Within RPBE, an As dangling-bond centre with one As, one Ga and one In neighbour near the interface of Al₂O₃ and As-terminated In₀.₅Ga₀.₅As(001) (1.4 Å into the In0.5Ga0.5As from interface 2, the lower As-terminated (001) face of In0.5Ga0.5As against Al2O3, total charge 0, reaction: As• + NH3 → As-NH2 + H) (remark: one path at one site in one model; the bonds that change differ from those named; the released atom ends up bonded, not free; the products have a lower arrangement; not checked against measurements) is found to have a reverse barrier of 0.48 eV and a reaction energy (final less initial state) of 0.40 eV.